DFT results

crystal, symmetry, functional, remark, maximum zone-center phonon frequency (no LO-TO splitting) [1/cm]
Ti-Ga compound Ti₃Ga₂, "P4/mbm, no. 127", HSE06, without LO-TO splitting, 350
Ge₃SnS₂Se₂, "Pmm2, no. 25", MACE-MPA-0 (machine-learned potential), without LO-TO splitting, 227
C4H3OsO4P, Cc, SevenNet-l3i5+D3(BJ) (machine-learned potential), doubtful: it relaxed to a cell whose proportions differ from the given one's by over 8%; without LO-TO splitting, 2373
Cr-Rh-Ru-Al compound CrRh₄RuAl₂, "P4/mmm, no. 123", SevenNet-l3i5 (machine-learned potential), without LO-TO splitting, 322
Li₃MoO₃H₃, "R3, no. 146", PET-OMAD-S (machine-learned potential), without LO-TO splitting, 1577
Ta-Pd compound TaPd₃, "Pmmn, no. 59", PBEsol, without LO-TO splitting, 229
Ba3OsSb2O6, P-3m1, CHGNet 0.3.0 (machine-learned potential), without LO-TO splitting, 469
La₃PbB (lanthanum lead boride), "Pm3̄m, no. 221", r2SCAN, without LO-TO splitting, 131